scheelite-type sodium rhenate(VII) by PBEsol (remark: without LO-TO splitting) -> highest optical phonon frequency at Γ 961 cm⁻¹
Y2InVO7 (space group Cm) by PET-OMat-S+D3(BJ) (machine-learned potential) -> bulk modulus B0 99 GPa
WNbS2Te2 (space group P3m1), -3% uniaxial deformation along [11-20] by rVV10 -> DOS at the Fermi level 0.877 states/eV per atom, elastic strain energy 8.662 meV per atom, axial stress under uniaxial loading (tensile positive) -3.953 GPa
AlB2-type yttrium diboride, -1.5% uniaxial deformation along [1-100] by PBEsol -> avg. transverse strain εT 0.224 %
ZrSiO4 (space group Cmmm), at 12 GPa by PBEsol -> d_max from Si to its first coordination shell 1.860 Å, change in cell volume -4.336 %
Ge2CSe6 (space group C222) by MACE-MPA-0 (machine-learned potential) (remark: doubtful: it relaxed to a cell whose proportions differ from the given one's by over 8%) -> volume per atom 32.9 Å3/atom
Pt2Si (space group P63/mmc), at 3 GPa by LDA -> calculated E_gap 0.00 eV
GeSiO4 (space group C2), +4.5% uniaxial deformation along [001] by r2SCAN -> calculated density 2.779 g/cm^3, mean nearest-neighbor separation 1.658 Å, shortest Si–neighbor distance in the first coordination shell 1.616 Å, d_max from Si to its first coordination shell 1.625 Å, avg. transverse strain εT -2.618 %
MgCd2ZnS4 (space group P3m1) by PBEsol -> formation energy -0.85 eV atom⁻¹
TiGeSi4N8 (space group F-43m) by GLLB-SC (remark: doubtful) -> electron band mass 2.33 m₀
Ca3Pb (space group Pm-3m), +0.8% uniaxial deformation along [001] by PET-OMAD-S (machine-learned potential) -> volume per atom 31.3 Å3/atom
nickel monoselenide (NiSe) (space group P63mc) by PBEsol -> DOS near EF (about ±0.2 eV) 0.996 states/eV per atom, Fermi velocity averaged over the Fermi surface 3.638 10⁵ m/s
SnGeO4 (space group I-4m2), +1.2% uniaxial deformation along [001] by r2SCAN -> calculated minimum vertical band gap 2.538 eV
lutetium orthoaluminate (LuAlO3) (space group R3c), +1.6% (0001) biaxial strain, out-of-plane dimension fixed by rSCAN -> calculated minimum vertical band gap 5.662 eV
beta-chromic phosphate (space group Cmcm), (001) biaxial strain, ε = +1.5% by r2SCAN (remark: not the ground state) -> d_max from P to its first coordination shell 1.585 Å, perpendicular strain ε⊥ along the (001) normal -1.196 %
BiSbTe3 (space group R3m) by PET-OMAD-S+D3(BJ) (machine-learned potential) -> c44 38.58 GPa, Voigt-Reuss-Hill Poisson ratio ν_VRH 0.306